Simulation summary

According to r2SCAN+rVV10, the dimolybdenum nitride (100) (anti-anatase structure)/palladium(001) interface has an interfacial spacing d of 2.22 Å.
At the r2SCAN+rVV10 level, the magnesium silicon nitride (100) (β-NaFeO2 structure)/thallium(0001) interface shows an interfacial spacing d of 2.45 Å.